Pca2_1 ZrO2 (001) slab in vacuum (8 cation layers), spontaneous polarization along c, positive termination gains 1 F⁻ and negative termination has 1 O swapped for F, both per 27 Å²; r²SCAN on r²SCAN+rVV10 geometries (remark: not checked against measurements; rough, as the bare film leaves this phase); energy of reaction of HF with the clean slab to give surface charges and H2O, per charge pair (negative if downhill): -1.287 eV